DFT results

PBEsol on rescaled r2SCAN geometries gives a self-supporting film (orientation (100), thickness 1.16 nm) of iridium (Fm-3m) (6 atomic planes, ordered array of 6.7 N adatoms per nm² on the upper surface, at 300 K, current flow in the [011] direction) (remark: not checked against measurements) a ballistic conductance per width (Fermi level shifted by -0.2 eV) of 19.2 G₀/nm, a ballistic conductance per width (Fermi level shifted by -0.1 eV) of 17.6 G₀/nm, a ballistic conductance per width (Fermi level shifted by +0.1 eV) of 19.3 G₀/nm and a ballistic conductance per width (Fermi level shifted by +0.2 eV) of 19.2 G₀/nm.
RPBE on rescaled r2SCAN geometries gives a self-supporting film (orientation (110), thickness 2.23 nm) of molybdenum (Im-3m) ([1-1-1] transport, 10 ML slab, 300 K) (remark: not checked against measurements) a ballistic conductance per width (Fermi level shifted by -0.2 eV) of 35.1 G₀/nm, a ballistic conductance per width (Fermi level shifted by -0.1 eV) of 35.3 G₀/nm, a ballistic conductance per width (Fermi level shifted by +0.1 eV) of 38.7 G₀/nm and a ballistic conductance per width (Fermi level shifted by +0.2 eV) of 42.3 G₀/nm.
PBEsol on rescaled r2SCAN geometries predicts that a self-supporting film (orientation (110), thickness 0.71 nm) of copper dialuminide (I4/mcm) (7 atomic planes, Al termination top and bottom, bulk-truncated d12(Al–Cu) = 0.77 Å, 300 K, I ∥ [1-1-1]) (remark: not checked against measurements) has a ballistic conductance per width (Fermi level shifted by -0.2 eV) of 10.3 G₀/nm, a ballistic conductance per width (Fermi level shifted by -0.1 eV) of 10.1 G₀/nm, a ballistic conductance per width (Fermi level shifted by +0.1 eV) of 9.74 G₀/nm and a ballistic conductance per width (Fermi level shifted by +0.2 eV) of 9.44 G₀/nm.
r2SCAN gives a free-standing 1.42 nm thick (111) film of Ag (Fm-3m) (6 atomic layers, 300 K, current along [10-1]) (remark: not checked against measurements) a ballistic conductance per width (Fermi level shifted by -0.2 eV) of 16.4 G₀/nm, a ballistic conductance per width (Fermi level shifted by -0.1 eV) of 16.6 G₀/nm, a ballistic conductance per width (Fermi level shifted by +0.1 eV) of 16.8 G₀/nm and a ballistic conductance per width (Fermi level shifted by +0.2 eV) of 17.0 G₀/nm.
RPBE on rescaled r2SCAN geometries gives a free-standing 2.99 nm thick (0001) film of Ru (P63/mmc) (14 atomic layers, with 7.9 N atoms/nm² adsorbed in an ordered layer on the top face, 300 K, current along [11-20]) (remark: not checked against measurements) a ballistic conductance per width (Fermi level shifted by -0.2 eV) of 45.7 G₀/nm, a ballistic conductance per width (Fermi level shifted by -0.1 eV) of 47.6 G₀/nm, a ballistic conductance per width (Fermi level shifted by +0.1 eV) of 49.4 G₀/nm and a ballistic conductance per width (Fermi level shifted by +0.2 eV) of 51.3 G₀/nm.
RPBE on rescaled PBEsol geometries predicts that a free-standing 0.64 nm thick (10-10) film of Co (P63/mmc) (6 atomic layers, both faces Co-terminated and cut 0.71 Å above the next layer, 300 K, current along [1-210]) (remark: not checked against measurements) has a ballistic conductance per width of 10.1 G₀/nm, a ballistic conductance per cross-sectional area of 1.20 ×10¹⁵ S/m², a ratio to the bulk's ballistic conductance per area of 1.12, a ratio to the bulk's conductivity (at the same constant relaxation time) of 1.21 and a share of the ballistic conductance in the majority spin channel of 46 %.
r2SCAN gives a self-supporting film (orientation (111), thickness 0.47 nm) of scandium trialuminide (Pm-3m) ([1-21] transport, 2 ML slab, 300 K) (remark: not checked against measurements) a ballistic conductance per width (Fermi level shifted by -0.2 eV) of 6.03 G₀/nm, a ballistic conductance per width (Fermi level shifted by -0.1 eV) of 5.51 G₀/nm, a ballistic conductance per width (Fermi level shifted by +0.1 eV) of 4.88 G₀/nm and a ballistic conductance per width (Fermi level shifted by +0.2 eV) of 4.44 G₀/nm.
r2SCAN predicts that a free-standing 1.9 nm thick (110) film of RuAl (Pm-3m) (9 atomic layers, 300 K, current along [1-10]) (remark: not checked against measurements; magnetic here, unlike the bulk, perhaps spuriously; functionals differ widely on its moments) has a ballistic conductance per width of 22.7 G₀/nm, a ballistic conductance per cross-sectional area of 0.927 ×10¹⁵ S/m², a ratio to the bulk's ballistic conductance per area of 0.681, a ratio to the bulk's conductivity (at the same constant relaxation time) of 0.551 and a share of the ballistic conductance in the majority spin channel of 46 %.
RPBE on rescaled r2SCAN geometries predicts that a self-supporting film (orientation (111), thickness 0.43 nm) of IrAl (Pm-3m) (5 atomic planes, both outermost planes Al, [10-1] transport at 300 K) (remark: not checked against measurements) has a ballistic conductance per width of 3.98 G₀/nm, a ballistic conductance per cross-sectional area of 0.705 ×10¹⁵ S/m², a ratio to the bulk's ballistic conductance per area of 2.20 and a ratio to the bulk's conductivity (at the same constant relaxation time) of 1.34.
PBEsol on rescaled r2SCAN geometries gives a self-supporting film (orientation (110), thickness 2.35 nm) of niobium metal (Im-3m) ([1-1-1] transport, 10 ML slab, 300 K) (remark: not checked against measurements) a ballistic conductance per width of 44.9 G₀/nm, a ballistic conductance per cross-sectional area of 1.50 ×10¹⁵ S/m², a ratio to the bulk's ballistic conductance per area of 0.781 and a ratio to the bulk's conductivity (at the same constant relaxation time) of 0.646.
RPBE on rescaled r2SCAN geometries gives a self-supporting film (orientation (110), thickness 2.23 nm) of nickel monoaluminide (Pm-3m) ([1-10] transport, 11 ML slab, 300 K) (remark: not checked against measurements) a ballistic conductance per width of 27.1 G₀/nm, a ballistic conductance per cross-sectional area of 0.925 ×10¹⁵ S/m², a ratio to the bulk's ballistic conductance per area of 0.928 and a ratio to the bulk's conductivity (at the same constant relaxation time) of 0.826.
PBEsol + non-self-consistent spin-orbit coupling on rescaled r2SCAN geometries gives a self-supporting film (orientation (111), thickness 0.84 nm) of PtAl (P213) (12-atomic-layer slab, asymmetrically terminated, top ending in Pt and truncated 0.87 Å above the next Al layer, 300 K, J ∥ [1-21]) (remark: not checked against measurements) a ballistic conductance per width of 2.80 G₀/nm, a ballistic conductance per cross-sectional area of 0.257 ×10¹⁵ S/m², a ratio to the bulk's ballistic conductance per area of 1.28 and a ratio to the bulk's conductivity (at the same constant relaxation time) of 0.745.
PBEsol + non-self-consistent spin-orbit coupling on rescaled r2SCAN geometries gives a self-supporting film (orientation (100), thickness 1.37 nm) of zirconium mononitride (Fm-3m) ([011] transport, 6 ML slab, 300 K) (remark: not checked against measurements) a ballistic conductance per width of 16.4 G₀/nm, a ballistic conductance per cross-sectional area of 0.933 ×10¹⁵ S/m², a ratio to the bulk's ballistic conductance per area of 0.819 and a ratio to the bulk's conductivity (at the same constant relaxation time) of 0.761.
PBEsol + non-self-consistent spin-orbit coupling on rescaled r2SCAN geometries gives a free-standing 2.28 nm thick (100) film of Rh (Fm-3m) (12 atomic layers, 300 K, current along [001]) (remark: not checked against measurements) a ballistic conductance per width of 52.4 G₀/nm, a ballistic conductance per cross-sectional area of 1.79 ×10¹⁵ S/m², a ratio to the bulk's ballistic conductance per area of 0.764 and a ratio to the bulk's conductivity (at the same constant relaxation time) of 0.570.
PBEsol + non-self-consistent spin-orbit coupling on rescaled r2SCAN geometries predicts that a self-supporting film (orientation (0001), thickness 1.75 nm) of molybdenum monophosphide (P-6m2) (11 atomic layers, Mo-terminated on both sides, ordered F adlayer of 5.5 atoms/nm² on the top surface, T = 300 K, transport along [1-100]) (remark: not checked against measurements) has a ballistic conductance per width (Fermi level shifted by -0.2 eV) of 14.6 G₀/nm, a ballistic conductance per width (Fermi level shifted by -0.1 eV) of 13.6 G₀/nm, a ballistic conductance per width (Fermi level shifted by +0.1 eV) of 13.5 G₀/nm and a ballistic conductance per width (Fermi level shifted by +0.2 eV) of 12.9 G₀/nm.
PBEsol on rescaled r2SCAN geometries gives a self-supporting film (orientation (110), thickness 2.96 nm) of aluminium (Fm-3m) ([001] transport, 21 ML slab, 300 K) (remark: not checked against measurements) a ballistic conductance per width (Fermi level shifted by -0.2 eV) of 47.2 G₀/nm, a ballistic conductance per width (Fermi level shifted by -0.1 eV) of 49.2 G₀/nm, a ballistic conductance per width (Fermi level shifted by +0.1 eV) of 47.3 G₀/nm and a ballistic conductance per width (Fermi level shifted by +0.2 eV) of 47.1 G₀/nm.
r2SCAN gives a self-supporting film (orientation (010), thickness 1.84 nm) of nickel monosilicide (Pnma) (11 atomic planes, ordered array of 3.5 H adatoms per nm² on the upper surface, at 300 K, current flow in the [001] direction) (remark: not checked against measurements) a ballistic conductance per width (Fermi level shifted by -0.2 eV) of 8.20 G₀/nm, a ballistic conductance per width (Fermi level shifted by -0.1 eV) of 8.20 G₀/nm, a ballistic conductance per width (Fermi level shifted by +0.1 eV) of 7.57 G₀/nm and a ballistic conductance per width (Fermi level shifted by +0.2 eV) of 7.44 G₀/nm.
PBEsol on rescaled r2SCAN geometries predicts that a free-standing 0.35 nm thick (10-10) film of VSi2 (P6222) (5 atomic layers, both faces Si-terminated and cut 0.64 Å above the next Si layer, 300 K, current along [1-210]) (remark: not checked against measurements; functionals differ widely on its moments) has a ballistic conductance per width (Fermi level shifted by -0.2 eV) of 3.79 G₀/nm, a ballistic conductance per width (Fermi level shifted by -0.1 eV) of 3.57 G₀/nm, a ballistic conductance per width (Fermi level shifted by +0.1 eV) of 3.98 G₀/nm and a ballistic conductance per width (Fermi level shifted by +0.2 eV) of 4.07 G₀/nm.
PBEsol on rescaled r2SCAN geometries predicts that a free-standing 0.19 nm thick (0001) film of Pd2Si (P-62m) (1 atomic layer, both faces Pd/Si-terminated and cut 1.75 Å above the next Pd/Si layer, 300 K, current along [1-100]) (remark: not checked against measurements) has a ballistic conductance per width of 2.90 G₀/nm, a ballistic conductance per cross-sectional area of 1.16 ×10¹⁵ S/m², a ratio to the bulk's ballistic conductance per area of 3.36 and a ratio to the bulk's conductivity (at the same constant relaxation time) of 3.85.
PBEsol on rescaled r2SCAN geometries predicts that a self-supporting film (orientation (110), thickness 5.06 nm) of copper (Fm-3m) ([1-10] transport, 40 ML slab, 300 K) (remark: not checked against measurements) has a ballistic conductance per width (Fermi level shifted by -0.2 eV) of 74.6 G₀/nm, a ballistic conductance per width (Fermi level shifted by -0.1 eV) of 75.2 G₀/nm, a ballistic conductance per width (Fermi level shifted by +0.1 eV) of 75.2 G₀/nm and a ballistic conductance per width (Fermi level shifted by +0.2 eV) of 75.8 G₀/nm.
r2SCAN predicts that a self-supporting film (orientation (110), thickness 2.27 nm) of tungsten silicide (I4/mmm) ([1-10] transport, 10 ML slab, 300 K) (remark: not checked against measurements) has a ballistic conductance per width (Fermi level shifted by -0.2 eV) of 7.94 G₀/nm, a ballistic conductance per width (Fermi level shifted by -0.1 eV) of 6.12 G₀/nm, a ballistic conductance per width (Fermi level shifted by +0.1 eV) of 9.71 G₀/nm and a ballistic conductance per width (Fermi level shifted by +0.2 eV) of 9.94 G₀/nm.
RPBE on rescaled r2SCAN geometries predicts that a self-supporting film (orientation (100), thickness 0.72 nm) of nickel disilicide (Fm-3m) (5 atomic planes, both outermost planes Si, [001] transport at 300 K) (remark: not checked against measurements) has a ballistic conductance per width of 9.74 G₀/nm, a ballistic conductance per cross-sectional area of 1.03 ×10¹⁵ S/m², a ratio to the bulk's ballistic conductance per area of 1.82 and a ratio to the bulk's conductivity (at the same constant relaxation time) of 1.99.
PBEsol + non-self-consistent spin-orbit coupling on rescaled r2SCAN geometries predicts that a free-standing 0.83 nm thick (100) film of IrSi (Pnma) (9 atomic layers, both faces Si-terminated and cut 1.00 Å above the next Ir layer, 300 K, current along [010]) (remark: not checked against measurements) has a ballistic conductance per width of 4.45 G₀/nm, a ballistic conductance per cross-sectional area of 0.416 ×10¹⁵ S/m², a ratio to the bulk's ballistic conductance per area of 0.611 and a ratio to the bulk's conductivity (at the same constant relaxation time) of 0.307.
r2SCAN gives a self-supporting film (orientation (110), thickness 1.17 nm) of tantalum metal (Im-3m) (5 atomic planes, ordered array of 6.5 N adatoms per nm² on the upper surface, at 300 K, current flow in the [001] direction) (remark: not checked against measurements) a ballistic conductance per width (Fermi level shifted by -0.2 eV) of 21.7 G₀/nm, a ballistic conductance per width (Fermi level shifted by -0.1 eV) of 21.2 G₀/nm, a ballistic conductance per width (Fermi level shifted by +0.1 eV) of 19.2 G₀/nm and a ballistic conductance per width (Fermi level shifted by +0.2 eV) of 18.6 G₀/nm.